DFT results

At the DFT-r2SCAN level, Li1 Na1 Se2 Zn1 [C2/m] shows a conduction-band effective mass of 0.21 m_0.

At the r²SCAN+D3(BJ)-ATM level, the (001) Mg4 O5 V1 surface [I4/m] (4.2-Å-thick slab) (remark: not the ground state) shows a magnetization M of 0.30 μB per atom.

At the MACE-MPA-0+D3(BJ) (machine-learned potential) level, NaAgZnSnS4 [I-4] shows a ΔEf of -0.65 eV/atom.

At the DFT-HSE06 level, an As atom occupying a S lattice site in Au1 Cs1 S1 [Cmcm] (1/8 substitution) shows a length of lattice vector a of 7.132 Å, a b-axis lattice constant of 8.636 Å, a c of 6.997 Å, an average nearest-neighbor distance at the 2-coordinate dopant site of 2.411 Å and a relative change in volume per atom of 1.403 %.

According to PET-OMat-S (machine-learned potential), an Ir atom occupying an Al lattice site in B3 AlP (1/27 substitution) has a substitution energy E_sub of 2.56 eV.

According to DFT-HSE06, Co6 Fe1 Mn1 Ni6 [P-6] has a calculated band gap Eg of 0.00 eV.

At the DFT-PBEsol level, the (001) Co1 Ni2 Se4 surface [C2/m] (5.3-Å-thick slab) shows a N(E) within ~0.2 eV of EF of 0.774 states/eV per atom.

According to DFT-r2SCAN, the (110) Cu1 Rh1 surface [I4_1/amd] (11.7-Å-thick slab) has a specific surface energy of 2.16 J/m^2.

At the DFT-r2SCAN level, ordered In0.2Ga0.8As0.2Sb0.8 [R3m] shows a ΔEf of -0.23 eV/atom.

At the DFT-HSE06 level, neutral interstitial Al in Al3 In4 P7 [R3m] (supercell of 42 atoms) (remark: doubtful) shows a calculated max. energy gap near EF of 0.556 eV.

According to DFT (LDA), B3 Ni5 [Fmmm] has a N(E) within ~0.4 eV of EF of 0.497 states/eV per atom.

According to DFT-r2SCAN, Zr substituting for Y in YRhPtSi2 [Cmme] (1 in 6) has a length of lattice vector a of 5.786 Å, a b-axis lattice constant of 5.791 Å, a c of 9.890 Å, an average nearest-neighbor distance at the 16-coordinate dopant site of 3.155 Å and a relative change in volume per atom of -0.953 %.

According to PET-OMat-S (machine-learned potential), Hf3ZrNi4Ge4 [Pm] has a polycrystalline transverse sound velocity of 2.393 km s⁻¹ and a θD^el of 320.6 K.

At the r²SCAN+D3(BJ) level, neutral interstitial Ta in Se5 Ta1 Te1 Zr2 [P1] (36-atom supercell, elemental reference states) shows an E_f of 0.46 eV.

According to r²SCAN+rVV10, the (100) Al3 Ga2 O8 surface [C2/m] (13.5-Å-thick slab) has an electron work function of 7.10 eV.

At the MACE-MPA-0 (machine-learned potential) level, a Cu atom occupying an Os lattice site in Os1 Si1 [Pm-3m] (1/16 substitution) shows a substitution energy E_sub of 1.84 eV.